{"formula": "Sc5ZrC4", "sg": "C2/m", "case": "(401) surface", "xc": "r2SCAN", "surface energy [J/m2]": 1.47}